Calculated properties

Formula & Space group & Case & Method & Result \\
\hline
HfSe$_4$Ti & P2/m & - & r2SCAN+rVV10 & formation energy -1.41 eV/atom \\
CaNiO$_3$ & P6$_3$22 & - & r2SCAN+U & bulk modulus 121 GPa \\
Ag$_2$GeHgS$_3$Se & Cm & - & HSEsol & theoretical least direct gap 1.00 eV; density 5.96 g/cm³; energy above competing phases 11 meV/atom \\
MgCoO2 & P21/m & - & r2SCAN+U+rVV10 & theoretical least direct gap 2.97 eV \\
HfN$_3$Sc$_2$ & I4/mmm & - & r²SCAN & volume 11.4 Å³/atom \\
Bi$_3$LaTe$_6$ & P2$_1$/m & - & r2SCAN+rVV10 & magnetic moment 0.00 μB/atom \\
CuPt$_7$Rh$_{16}$ & Cm & - & r²SCAN & magnetic moment 0.00 μB/atom \\
F$_6$MgPd & R$\bar{3}$ & - & HSE & theoretical band gap 4.27 eV \\
Na2PdF5 & C2/m & - & r2SCAN+rVV10 & formation energy -2.29 eV/atom \\
Sb$_3$Se$_6$Sm & P2$_1$/m & (10$\bar{1}$)-oriented surface & r2SCAN+rVV10 & surface energy 0.26 J/m2 \\
GeSe2 & Fdd2 & - & r2SCAN+rVV10 & volume 29.1 Å³/atom \\
HfOS & P4/nmm & - & DD-RSH-CAM with spin-orbit coupling & theoretical excess of the least direct gap over the band gap by DD-RSH-CAM 0.00 eV \\
HgLi$_4$Mg & P2$_1$/m & - & r²SCAN & formation energy -0.20 eV/atom \\
Au$_4$Cu$_3$Mg & I4/mmm & (112)-oriented surface & r²SCAN & work function 4.58 eV \\
Co-åkermanite (Ca$_2$CoO$_7$Si$_2$) & - & - & HSE & theoretical band gap 4.45 eV \\
Li$_2$Se$_2$ & P6$_3$/mmc & - & HSE & formation energy -0.98 eV/atom \\